{"formula": "wurtzite ZnO", "sg": "No. 186", "case": "(0001) in-plane biaxial strain of -0.5%", "xc": "PET-OMAD-S (machine-learned potential)", "strain-induced change in total energy [meV atom⁻¹]": 0.391, "average in-plane normal stress (+ tensile, − compressive) [GPa]": -1.054}